Calculated properties

PBEsol run on Mg2Eu (space group P63/mmc), (10-10) surface, 10.8 Å film finished: spin polarisation near the Fermi level = 30.83 %, largest spin moment on one atom = 7.113 μB
BEEF-vdW run on Sc₃Co₂Pd (space group P4/mmm, No. 123), (1 1 0) surface, thickness t = 6.7 Å finished: spin polarisation near the Fermi level = -20.70 %, largest spin moment on one atom = 0.750 μB
r2SCAN run on Co₃PtNi₂, (001) slab, approximately 10 Å thick, with Fe on the outermost Co sites (remark: doubtful) finished: spin polarisation near the Fermi level = -69.08 %
BEEF-vdW run on ScTiPd₆ (space group P4/mmm, No. 123), substitutional Co on the Pd site (Co_Pd) (next to 8 Pd and 4 Ti), substituted fraction x = 1/24 finished: spin polarisation near the Fermi level = -22.76 %, largest spin moment on one atom = 1.634 μB
r2SCAN+D3(BJ) run on ordered Hf₀.₅Ti₀.₅Br₃ (space group P3̄1m, No. 162), neutral H interstitial (Hᵢ), calculated in a cell of 24 atoms finished: spin polarisation near the Fermi level = 35.14 %, net spin moment of the cell = 2.903 μB, largest spin moment on one atom = 1.414 μB
r2SCAN run on V₃Pd₅ (space group Cmmm, No. 65), neutral vanadium-site vacancy (v_V) (next to 8 Pd and 4 V), calculated in a cell of 32 atoms (remark: doubtful) finished: spin polarisation near the Fermi level = 42.82 %, largest spin moment on one atom = 1.957 μB
HSE06 run on CmPd₃, (111) slab, ~7 Å thick, outermost Cm replaced by Pb finished: spin polarisation near the Fermi level = 3.82 %, largest spin moment on one atom = 6.748 μB
PBEsol run on EuCd₂Sb₂ (space group P3̄m1, No. 164) finished: spin polarisation near the Fermi level = 91.17 %, largest spin moment on one atom = 6.875 μB
LDA run on RhCo₂ (space group Fd3̄m, No. 227) (remark: doubtful: the average over energy may be far from the value at the Fermi level itself, and can even change the other way) finished: spin polarisation near the Fermi level = -49.86 %
HSE06 run on Y₂CoZn (space group P4/mmm, No. 123), (1 1 0) surface, thickness t = 7.2 Å finished: spin polarisation near the Fermi level = -11.19 %, largest spin moment on one atom = 1.736 μB
optB88-vdW run on Sc₃CoIn₂ (space group P4/mmm, No. 123) (remark: doubtful: a missing or small moment may come from starting with too little spin, or none) finished: spin polarisation near the Fermi level = -1.71 %
PBEsol run on Mo2Rh5Co (space group Amm2), neutral Mo-on-Rh antisite (site 2 of 3), 32-atom cell (remark: doubtful: the cells may be in different spin or electronic states, so their differences needn't come from the stated change) finished: spin polarisation near the Fermi level = -0.71 %, net spin moment of the cell = 0.123 μB, largest spin moment on one atom = 0.503 μB
r2SCAN run on Mg₂ZrNi₉ (space group R3̄m, No. 166) (remark: doubtful) finished: spin polarisation near the Fermi level = -30.46 %, largest spin moment on one atom = 0.334 μB
r2SCAN run on Sr₅BiAs₂ (space group Fmmm, No. 69), substitutional Ni on the As site (Ni_As), substituted fraction x = 1/8 finished: spin polarisation near the Fermi level = -5.74 %, largest spin moment on one atom = 0.154 μB
optB86b-vdW run on VFe4Al3 (space group P4/mmm), Sn substituting for Al (site 2 of 2), 1 in 12 (remark: doubtful: the average over energy may be far from the value at the Fermi level itself, and can even change the other way) finished: spin polarisation near the Fermi level = -37.53 %
PBEsol run on Ti₆CrGa₅ (space group Immm, No. 71), (0 0 1) surface, thickness t = 6.0 Å (remark: doubtful) finished: spin polarisation near the Fermi level = 5.29 %
PBEsol run on Fe₅Pt₂PdNi₂ (space group Pmmm, No. 47), (1 1 0) surface, thickness t = 8.5 Å (remark: doubtful) finished: spin polarisation near the Fermi level = -59.36 %
r2SCAN run on CoNi₂Zn (space group I4/mmm, No. 139), (1 0 0) surface, thickness t = 7.1 Å (remark: doubtful) finished: spin polarisation near the Fermi level = -63.55 %
PBEsol run on SrYCr₂O₈ (space group I4̄m2, No. 119), neutral Cr-site vacancy (V_Cr) (site 1 of 2), calculated in a cell of 36 atoms (remark: doubtful) finished: spin polarisation near the Fermi level = -78.71 %, net spin moment of the cell = 3 μB, largest spin moment on one atom = 0.799 μB
r2SCAN run on Fe11Si5 (space group Pm-3m), Cu substituting for Si (site 2 of 3), 1 in 10 (remark: doubtful: the cells may be in different spin or electronic states, so their differences needn't come from the stated change) finished: spin polarisation near the Fermi level = -36.98 %, net spin moment of the cell = 44.44 μB
HSE06 run on delafossite PtCoO₂, substitutional Ni on the Co site (Ni_Co), 25% Ni substitution finished: spin polarisation near the Fermi level = 46.86 %, net spin moment of the cell = 1.494 μB, largest spin moment on one atom = 1.541 μB
HSE06 run on MnAu₂Zn, (110) slab, approximately 9 Å thick, with Ag on the outermost Au sites (remark: doubtful) finished: spin polarisation near the Fermi level = -5.51 %
LDA run on TaCo₅ (space group Cmmm, No. 65), (1 0 0) surface, thickness t = 3.6 Å (remark: doubtful) finished: spin polarisation near the Fermi level = -53.03 %
r2SCAN run on CoNi3Al4 (space group Pmmm), Au substituting for Ni (site 2 of 2), 1 in 12 finished: spin polarisation near the Fermi level = -15.70 %, largest spin moment on one atom = 0.966 μB